DFT results

[r2SCAN] Ce1 Ni2 Si2 [I4/mmm], neutral Si monovacancy (V_Si), supercell size: 25 atoms (remark: doubtful): N(E) within ~0.4 eV of EF = 1.524 states/eV per atom
[BEEF-vdW] (110) Al1 Ir1 Sc2 surface [P4/mmm], d_slab = 11.6 Å: surface energy σ = 1.48 J/m²
[PBEsol] Ti2Ru3Ga [P4/mmm], neutral Ga vacancy, 24-atom cell: N(E) within ~0.4 eV of EF = 0.638 states/eV per atom
[r2SCAN] (010) Ba1 Cd2 Cs2 O4 surface [C2/m], d_slab = 5.9 Å: surface energy σ = 0.47 J/m²
[HISS] Sc4 Y1 [I4/mmm], neutral Y-on-Sc antisite (Y_Sc) (next to 12 Sc), supercell size: 25 atoms: N(E) within ~0.4 eV of EF = 1.367 states/eV per atom
[PET-MAD-S 1.6 (machine-learned potential)] Rh7Al3 [C2/m], (110) surface, 7.8 Å film: surface energy σ = 2.34 J/m²
[r2SCAN+rVV10] La2YIrO7 [Ama2]: total magnetic moment per atom = 0.18 μ_B/atom
[r2SCAN] Al4P2AsSb [Amm2], neutral Sb-on-P antisite, 48-atom cell: mean outward relaxation of the nearest neighbours around the defect = 0.211 Å, maximum atomic displacement in the host lattice = 0.220 Å
[HISS] ordered HfS₁.₅Se₀.₅ [P2₁/m], ultrathin sheet, 2-layer: electron affinity χ = 4.94 eV
[MACE-MPA-0 (machine-learned potential)] C1 Sc4 Si2 [Fmmm]: mean atomic volume = 18.6 Å^3/atom
[N12] Cr1 Mo1 V2 [P4/mmm]: N(E) within ~0.4 eV of EF = 0.949 states/eV per atom
[HSE06] Ga1 Sb3 Sn1 Zn1 [Imm2] (remark: doubtful): calculated E_gap = 0.31 eV
[HSEsol] cubic Cu₃N, Cl-for-N substitution (Cl_N), 1-in-8 replacement: calculated maximum bandgap in the neighbourhood of the Fermi energy = 0.869 eV, calculated energy gap between occupied and unoccupied states = 0.869 eV [expt.: undoped Cu3N (anti-ReO3, Pm-3m): optical gap 1.92 eV (UV-vis absorption)]
[PBEsol] Mg4 O7 Zn3 [R3], neutral O monovacancy (V_O) (site 1 of 3), 28-atom cell, μi = μi(pure element): defect formation enthalpy ΔHf = 5.49 eV
[vdW-DF-cx] ordered Sb₂S₁.₅Te₁.₅ [P2/m], ultrathin sheet, number of layers: 1 (remark: doubtful: it includes the strain energy of another functional's geometry): enthalpy of formation = -0.14 eV atom⁻¹
[vdW-DF-C09] (100) Fe1 Pt2 W1 surface [I4/mmm], d_slab = 5.7 Å (remark: doubtful: it includes the strain energy of another functional's geometry): surface energy σ = 3.33 J/m²
[r2SCAN] Ba2 F6 Mg1 [I4/mmm]: electron band mass = 0.66 m0
[PBEsol] B1 Ga2 In1 P4 [Amm2]: shear modulus (VRH average) = 50.18 GPa, Hill Young's modulus EH = 125.9 GPa, Poisson's ratio (Voigt–Reuss–Hill average) = 0.255, Vickers hardness HV from an empirical formula = 7.578 GPa, longitudinal sound speed in the polycrystalline material = 6.001 km s⁻¹, polycrystalline transverse sound velocity = 3.443 km s⁻¹
[HSE06] C1 S1 Y2 [P6₃/mmc]: calculated maximum bandgap in the neighbourhood of the Fermi energy = 0.698 eV, calculated energy gap between occupied and unoccupied states = 0.698 eV
[WC] Ga3BN3P [P3m1], (11-20) surface, 6.4 Å film (remark: doubtful: it includes the strain energy of another functional's geometry): surface energy σ = 1.56 J/m²
[PET-OMat-S (machine-learned potential)] (001) C4 Hf5 N1 surface [I4/m], d_slab = 9.2 Å: surface energy σ = 1.63 J/m²
[PBEsol] Mo1 Nb8 Rh7 [Cmmm], well-separated dopants (remark: doubtful): pair interaction energy (negative = attractive) = -0.416 eV
[SOGGA] Ga2 Ni1 Rh1 Sr1 [I4̄m2], neutral C interstitial (Cᵢ), supercell size: 25 atoms: N(E) within ~0.4 eV of EF = 0.482 states/eV per atom
[PBEsol] Ba1 Ca2 Mg1, thin film exposing the (110) face, slab thickness of about 12 Å, indexed in the ordered cell, Ca atoms nearest the surface replaced with La: work function φ = 2.77 eV